| Formula | Space group | Functional | Plasma energy [eV] | rms Fermi velocity ⟨v_F²⟩^(1/2) [×10⁵ m/s] | λ × ρ0 [×10⁻¹⁶ Ω m²] | Minimum plasma energy ħω_p [eV] | max. plasma freq. [eV] | ρ × λ (best axis) [×10⁻¹⁶ Ω m²] |
|---|---|---|---|---|---|---|---|---|
| Al5Ag3Ca2 | #72 | DFT (r2SCAN) | 4.72 | 6.57 | 15.5 | 4.60 | 4.92 | 13.6 |